Calculated properties

crystal	space group	theory	remark	result	lab value
rhombohedral double perovskite OsCrSr2O6	-	r2SCAN+U	-	theoretical change in the smallest direct energy gap per unit volumetric strain 0.94 eV; d(log moment)/d(log volume) 0.41; B 184 GPa	-
rhombohedral Hf3Zr3TiN8 (hafnium zirconium titanium nitride)	#166	r2SCAN meta-GGA	-	reflectance dip wavelength 530 nm; minimum reflectance of the dip 3 %	-
orthorhombic Al2GaPtSc3Ge2	#38	r2SCAN meta-GGA	-	Sc 3d partial density of states at the Fermi level per eV per Sc atom 0.77; Pt 5d partial density of states at the Fermi level per eV per Pt atom 0.31; Ga 4s partial density of states at the Fermi level per eV per Ga atom 0.075; Ga 4p partial density of states at the Fermi level per eV per Ga atom 0.27; Al 3p partial density of states at the Fermi level per eV per Al atom 0.24; Ge 4s partial density of states at the Fermi level per eV per Ge atom 0.032	-
rhombohedral Sc-Ag-Zn-Ga compound Sc4AgZn2Ga	#166	r2SCAN meta-GGA	-	interband contribution to ε_2 at 3 eV 13; interband contribution to ε_2 at 5 eV 7.4	-
orthorhombic MoZnTeO6	#18	r2SCAN+rVV10 shifted to the HSE06 gap	-	long-wavelength refractive index 2.18; electronic part of the relative permittivity (ε_el) 4.76; n at 589 nm 2.26; double refraction at long wavelengths 0.204; Δn(589 nm) 0.237; Abbe number (ν_d) 22	-
Sr2CoGe2O7	P-421m	r2SCAN+U	-	occupation n_3d per Co atom 7.2; centroid of the occupied Co 3d PDOS (E_VBM = 0) -2.37 eV; occupation n_4s per Ge atom 0.5; centroid of the occupied Ge 4s PDOS (E_VBM = 0) -7.78 eV; occupation n_4p per Ge atom 1.0; centroid of the occupied Ge 4p PDOS (E_VBM = 0) -4.86 eV	-
tetragonal Ba3Ta2O7 (barium tantalum oxide)	#139	r2SCAN meta-GGA	-	reflectance dip wavelength 550 nm; minimum reflectance of the dip 3 %	-
SrTeSe2	P1	r2SCAN+rVV10	-	ΔE(VB1–VB2) 0.38 eV	-
CaMgAuIn	Cmc21	r2SCAN meta-GGA	-	E_form -0.64 eV/atom	-
tetragonal TaCs2I5Cl	#107	r2SCAN+rVV10 shifted to the HSE06 gap	-	theoretical optical absorption onset relative to E_g 1.16 eV; direct absorption onset at α = 10 μm⁻¹ 2.50 eV; α_dir(589 nm) 0.085 per μm; ideal solar cell efficiency for a 0.5 μm thick absorber with direct absorption only 8.8 %	-
Ca2IrN2	I4/mmm	r2SCAN meta-GGA	-	magnetic moment 0.00 Bohr magnetons per atom	-
Cs3LaPm2S6	C2/m	HSE06 hybrid DFT	4f levels left out	theoretical smallest direct band-gap energy E_g,dir 3.32 eV	-
tetragonal cesium tetrahydroborate (CsBH4)	#137	r2SCAN meta-GGA	-	E_form -0.46 eV/atom	CsBH4 (Fm-3m): formation enthalpy -264 kJ/mol (298 K)
orthorhombic ThKP3O10	#19	r2SCAN meta-GGA	-	minimum P–O interatomic distance 1.50 Å; minimum Th–O interatomic distance 2.36 Å; minimum K–O interatomic distance 2.82 Å	-
orthorhombic SrAs2 (strontium arsenide)	#62	r2SCAN+rVV10	-	CIELAB lightness L* 66; CIELAB a* -2; b* value -2; CIELAB chroma 3	-
triclinic PdLiH2F8	#2	r2SCAN+rVV10	-	effective electron mass along a direction 5° from [010] 4.1 m_e; m_n* at 6° to the bc-plane normal 19 m_e; electron effective mass in a direction tilted 3 degrees from the perpendicular to the ab plane 31 m_e	-